Calculated properties

NaB3CN2 (Cmcm)
functional: HSE06
computed minimum direct band gap: 1.68 eV
crystal density: 2.01 g/cm3
energy relative to competing phases: -15 meV atom⁻¹

ZnAl2GeN4 (P-42m, No. 111)
functional: HSE06
computed minimum direct band gap: 3.89 eV

Al4H6C3(BP4O16)(PO4) (P21, No. 4)
functional: HSE06
computed minimum direct band gap: 6.79 eV
crystal density: 2.13 g/cm3
energy relative to competing phases: 29 meV atom⁻¹

Ba23PbMo8O48 (P1, No. 1)
functional: r2SCANh
computed minimum direct band gap: 3.04 eV
bandgap calculated with spin–orbit coupling (SOC): 2.98 eV
energy relative to competing phases: 23 meV atom⁻¹